Within r²SCANh, AlGa5As4Sb2 (P1) (remark: doubtful: it includes the strain energy of another functional's geometry) is found to have an energy relative to the composition-weighted average of Al$_3$As$_2$Sb and Ga$_3$As$_2$Sb in their Imm2 forms of -1.220 meV/atom.